First-principles data

Compound & Symmetry & Functional & net magnetic moment μ [μB/atom] \\
\hline
Ga₈InCd₁₆Ag₇S₃₂ & Cm, No. 8 & r2SCANh & 0.0 \\
WPb₂O₅ & C2/m, No. 12 & r²SCAN & 0.0 \\
Nb₈Sr₂O₁₁ & I4/mmm, No. 139 & r²SCAN & 0.0 \\
RuCo₈Ge₈Te₇ & P1, No. 1 & r²SCAN & 0.0 \\
Na₂PbC₄O₈ & C2/c, No. 15 & r²SCAN & 0.0 \\
Nb5Cu4Si4 & I4/m & DFT-LDA & 0.0 \\
CrInO₃ & R3c, No. 161 & r²SCAN & 0.0 \\
alpha-quartz GeO2 & P3221 & r²SCAN & 0.0 \\
TaTi₂C₃ & Pnma, No. 62 & GGA-PBEsol & 0.0 \\
Ba₃B₂O₆ & R-3c, No. 167 & r²SCAN & 0.0 \\
HgCd15Zn16Se32 & I-4m2 & HSEsol & 0.0 \\
Ti3CP & Cmcm & r²SCAN & 0.0 \\